r2SCAN molecular dynamics gives the O recoil in aluminum(III) oxide (Al2O3) (corundum, PKA CN = 4 (Al), N = 190 atoms, T = 0 K, impulse ~3° off a ligand→PKA vector and 45° off a PKA→ligand vector, polar angle 60° from c, impact parameter b = 1.0 Å for the O atom 4.5 Å ahead) a maximum displacement of the primary knock-on atom after a recoil of 35.7 eV of 5.26 Å.